Calculations on monoclinic Hf1 N4 Nb2 Ti1 (space group P2/m, no. 10) (biaxially strained by -0.75% in the (001) plane) with r2SCAN yield a longest distance from Hf to its first shell of neighbours of 2.177 Å and a strain normal to the (001) plane of 0.699 %. Calculations on monoclinic C4 Hf1 Nb2 Ti1 (space group C2/m, no. 12) (biaxially strained by +1.2% in the (001) plane) with PBEsol yield a longest distance from Hf to its first shell of neighbours of 2.276 Å and a strain normal to the (001) plane of -0.586 %. Calculations on monoclinic Hf3 Mo3 N8 Nb2 (space group Pm, no. 6) (+1.5% axial strain in the [100] direction) with PBEsol yield a longest distance from Hf to its first shell of neighbours of 2.296 Å and a mean transverse strain of -0.400 %. With PBEsol, we obtain for monoclinic Ge2 Hf1 N8 Si3 (space group Pm, no. 6) (biaxially strained by +1.6% in the (100) plane) a longest distance from Hf to its first shell of neighbours of 2.031 Å and a strain normal to the (100) plane of -1.230 %. With r2SCAN, we obtain for trigonal C1 Hf1 N2 W2 (space group P3m1, no. 156) (remark: doubtful) a longest distance from Hf to its first shell of neighbours of 2.239 Å. Calculations on monoclinic Hf1 N6 Zr5 (space group C2/m, no. 12) (biaxially strained by +1.5% in the (010) plane) with r2SCAN yield a longest distance from Hf to its first shell of neighbours of 2.275 Å and a strain normal to the (010) plane of -0.999 %. With PBE, we obtain for HfZr3O8 (space group Amm2) (-0.5% biaxial strain in the (001) plane) a longest distance from Hf to its first shell of neighbours of 2.062 Å and a strain normal to the (001) plane of 0.217 %. With PBEsol, we obtain for Hf3ZrN4 (space group C2/m) (+1% uniaxial strain along [001]) a longest distance from Hf to its first shell of neighbours of 2.253 Å and a mean transverse strain of -0.282 %. Calculations on HfSn2SiO8 (space group Pmmm) with r2SCAN yield a longest distance from Hf to its first shell of neighbours of 2.029 Å. Calculations on monoclinic Hf2 Se3 Te3 Zr1 (space group Cm, no. 8) (+1% axial strain in the [010] direction) with PBE+D3(BJ) yield a longest distance from Hf to its first shell of neighbours of 2.890 Å and a mean transverse strain of -0.214 %. With r2SCAN, we obtain for orthorhombic Hf1 Si4 Ti2 Zr1 (space group Pmmm, no. 47) (under an applied pressure of 3 GPa) a longest distance from Hf to its first shell of neighbours of 2.900 Å and a change in volume of -2.398 %. Calculations on monoclinic Hf2 Se4 Te2 Zr1 (space group C2/m, no. 12) (biaxially strained by +2.4% in the (100) plane) with PBE+D3(BJ) yield a longest distance from Hf to its first shell of neighbours of 2.894 Å and a strain normal to the (100) plane of -1.033 %. Calculations on baddeleyite-type HfO2 (biaxially strained by +3% in the (001) plane) with PBEsol yield a longest distance from Hf to its first shell of neighbours of 2.279 Å and a strain normal to the (001) plane of -2.444 %. With LDA, we obtain for orthorhombic Hf2 Nb1 O8 Zr1 (space group Pmm2, no. 25) (biaxially strained by -1.2% in the (010) plane) a longest distance from Hf to its first shell of neighbours of 2.301 Å and a strain normal to the (010) plane of 0.942 %. With r2SCAN, we obtain for orthorhombic C1 Hf2 Si1 (space group Pmmn, no. 59) (under an applied pressure of 3 GPa) a longest distance from Hf to its first shell of neighbours of 2.261 Å and a change in volume of -1.838 %. Calculations on Hf3ZrN2 (space group Amm2) (-1.2% uniaxial strain along [001]) with PBEsol yield a longest distance from Hf to its first shell of neighbours of 2.233 Å and a mean transverse strain of 0.279 %.